First-principles data

PET-OMat-S+D3(BJ) (machine-learned potential) run on InAl2P2N (Imm2) finished: shear modulus (VRH average) = 49.02 GPa, Young's modulus (Voigt–Reuss–Hill average) = 126.0 GPa, ν_VRH = 0.285, Vickers hardness (empirical model) = 7.401 GPa, polycrystalline longitudinal elastic wave velocity vl = 6.612 km/s, transverse wave speed cT in a polycrystalline solid = 3.623 km/s